First-principles data

Compound & Symmetry & Functional & Remark & Energy of formation [eV/atom] \\
\hline
ScAgS$_{2}$ & P$\bar{4}$2$_{1}$m & DFT (LDA) & - & -1.34 \\
YCu2As2 & P-3m1 & DFT-HSE06 & - & -0.73 \\
Cs$_{2}$H$_{2}$FCl$_{3}$ & Fmm2 & DFT-r2SCAN & - & -1.71 \\
SrLa$_{3}$Zn$_{2}$ & P4/mmm & WC & doubtful: it includes the strain energy of another functional's geometry & -0.13 \\
Sn$_{3}$Ge$_{2}$Si & I$\bar{4}$m2 & r2SCAN+D3(BJ) & - & 0.07 \\
FeTaTeSe$_{2}$ & Pm & r2SCAN+D3(BJ) & not the ground state & -0.54 \\
VPtGa & P6$_{3}$/mmc & optB88-vdW & not the ground state; doubtful & -0.44 \\
MnCoNiZn & F$\bar{4}$3m & DFT-r2SCAN & - & -0.17 \\